amorphous Al2O3 on the (001) surface of bixbyite In2O3, added Cl atom (bonded to 4 In at 2.43 to 2.79 Å; 2.5 Å into the bixbyite In2O3 from the interface) at an O vacancy with added Cl (charge +1; 2.5 Å into the bixbyite In2O3 from the interface) in a stack | HSE06 (remark: one small model of the interface; includes a wider rearrangement of the stack) | net charge on Cl from ground-state IAO population analysis -0.09 e